DFT results

PBEsol on HSE06 geometries predicts that F on O's site next to N on O's site in wurtzite ZnO (P63mc) (charge +1, spin 1/2, about Cs symmetry, nucleus: Zn with 1 N at 1.91 Å and 2 O at 1.92 Å, 1.91 Å from the atom with the most spin) (remark: the isotropic part lacks core polarization) has an isotropic part of the zinc-67 hyperfine coupling of -23.8 MHz and a ⁶⁷Zn anisotropic hyperfine constant b (A∥ = a + 2b) of -3.64 MHz.
r2SCAN on HSE06 geometries gives the point defect Zn_In in monoclinic InGaZnO₄ (IGZO) (#10) (Ga and Zn ordered in rows, charge +1, spin 1, on the In site with 6 O at a mean 2.19 Å, about Cs symmetry, nucleus: Zn with 6 O at 2.05 to 2.24 Å, part of the defect, 2.09 Å from the atom with the most spin) (remark: the isotropic part lacks core polarization) an isotropic part of the zinc-67 hyperfine coupling of -33.8 MHz and a ⁶⁷Zn anisotropic hyperfine constant b (A∥ = a + 2b) of -5.05 MHz.